First-principles data

We ran Boltzmann transport at a constant relaxation time (r²SCAN's bands fitted to HSE06's, without spin-orbit coupling) on NaS2Sc (R-3m) (temperature: 300, bands: hse06, doping: 18) and found that its thermopower at room temperature for electron doping of 10¹⁸ cm⁻³ within the constant scattering time approximation is -565 uV/K, its conductivity effective mass mc* at an electron concentration of 10¹⁸ cm⁻³ and 300 K is 0.66 m_0, its n-type Fermi surface complexity factor Nv*K* (10¹⁸ cm⁻³, 300 K) is 4.3, its maximum n-type power factor at room temperature (τ = 10 fs) is 14.7 μW/(cm K²), its peak thermoelectric power factor (PF) for electrons along the most favorable axis at room temperature with a constant relaxation time of 10 fs is 17.4 μW/(cm K²) and its thermoelectric power factor (PF) anisotropy ratio, best/worst axis, with electron doping optimized for the best axis (T = 300 K) is 1.9.